Calculated properties

At the DFT (PBEsol) level, Ni4V4GeSi3 (space group Pm) shows a mean distance from the V site to its first shell of neighbours of 2.687 Å.

According to r2SCAN meta-GGA, vanadium pentoxide (V2O5) (space group P21/c) has a mean distance from the V site to its first shell of neighbours of 1.721 Å.